Simulation summary

Formula, System, Theory, Remark, "Mean F–cation bond distance, F with 2 cation neighbors, film interior [Å]", Mean Bader atomic charge of F with cation coordination number 2 inside the film [e]
vacuum-separated HfO₂ (101) slab containing 8 cation planes and constructed from the non-centrosymmetric orthorhombic structure (space group Pca2_1), "polar axis c, with 3 × (O replaced by 2 F) on each face per 36 Å² cell", r2SCAN+rVV10, not checked against measurements; it may have no barrier to the lower form; only metastable, 2.15, -0.80